Q: What does DD-PBE0 on HSE06 geometries give for a zirconium vacancy defect in ZrSiO₄ (#141) (charge -1, spin 1/2, about C1 symmetry) (remark: this charge is never the stable one; the state is in doubt)?
A: The sum of O atomic spin populations is 1.01 electrons, the sum of Si atomic spin populations is -0.01 electrons and the sum of Zr atomic spin populations is -0.01 electrons.

Q: What does PBEsol on HSE06 geometries give for a pair made of a zinc substitutional on tin and an antimony substitutional on tin in tetragonal rutile SnO₂ (charge 0, spin 1/2, about Cs symmetry)?
A: The sum of O atomic spin populations is 1.03 electrons, the sum of Sb atomic spin populations is 0.00 electrons, the sum of Sn atomic spin populations is -0.03 electrons and the sum of Zn atomic spin populations is 0.00 electrons.

Q: What does PBEsol on HSE06 geometries give for a pair made of an yttrium vacancy defect and a silicon substitutional on yttrium in cubic Y₂O₃ (#206) (charge -1, spin 1/2, on the Y site with 6 O at a mean 2.28 Å and the Y site with 6 O at a mean 2.28 Å, about C1 symmetry) (remark: this charge is never the stable one)?
A: The sum of O atomic spin populations is 1.02 electrons, the sum of Si atomic spin populations is 0.00 electrons and the sum of Y atomic spin populations is -0.02 electrons.